Q: What does r²SCAN give for In2N5Sc2Y (space group Cm) (+1.5% (001) biaxial strain)?
A: The energy relative to the unstrained cell is 6.143 meV/atom and the mean in-plane stress, positive in tension is 5.047 GPa.

Q: What does AM05 give for ordered GaP0.6As0.4 (space group C2)?
A: The volume is 21.1 Å³/atom.

Q: What does r²SCAN give for ordered Sc0.5Al0.5N (space group R-3m)?
A: The theoretical smallest direct gap is 3.003 eV.

Q: What does HSE give for TaTi2W3 (space group Cmmm)?
A: The formation energy is 0.10 eV/atom.